Calculated properties

At the DFT-r2SCAN level, a Zn atom (bonded to 4 O; 3.34 Å from the defect) at interstitial H (charge -1; as H on metal; nearest metals Zn at 1.6 Å, Ga at 1.8 Å, Ga at 2.9 Å, Zn at 3.1 Å and Zn at 3.2 Å) in amorphous Ga-Zn oxide (Ga:Zn = 2:1) (remark: not checked against measurements; a learned potential made the glass; usually not the lowest form at this charge; without the cell's charged background, about 0.2 eV higher per unit of positive charge; with the core hole its sign may differ) shows an initial-state Zn 1s binding-energy shift (relative to its element's mean in the defect-free film) of -0.38 eV and an initial-state Zn 1s binding-energy shift (relative to the same atom without the defect) of -0.05 eV.
According to HSE06 on r2SCAN geometries, an O atom (bonded to 3 Ga; 3.36 Å from the defect) at interstitial H (charge -1; as a hydroxyl; nearest metals Ga at 2.3 Å, Ga at 2.6 Å, Ga at 2.7 Å, Zn at 3.0 Å and Ga at 3.2 Å) in a-GaZnO (Ga:Zn = 5:1) (remark: such values missed their lab check; a learned potential made the glass; metals trap two of the electrons; includes a lasting rearrangement of the glass; the sign means little, as η is near 1) has a quadrupole coupling C_Q of ¹⁷O of -4.34 MHz.
According to dielectric-dependent r2SCAN hybrid on r2SCAN geometries, cadmium on the zinc sublattice at a threading edge dislocation with b = 1/3⟨11-20⟩ in zinc(II) oxide (space group P63mc, #186) (Burgers vector 1/3⟨11-20⟩, line along [0001], glide plane (1-100), core structure: 8 ring, one defect per 10.4 Å of line) (remark: the same calculation in r2SCAN missed its lab check in Si) has a binding energy to the dislocation (positive if they attract, charge 0) of 0.94 eV.
At the rev-vdW-DF2 level, a parallel bilayer of CdI2-type ZnI2 in AbC AbC stacking (sites lettered from the bottom, anions in capitals) (remark: not checked against measurements) shows a valence band maximum relative to the vacuum above of -6.178 eV and a conduction band minimum relative to the vacuum above of -4.352 eV.